Calculated properties

With GGA-PBEsol, we obtain for Ti₈C₅ (R-3m) a formation energy of -0.8 eV per atom.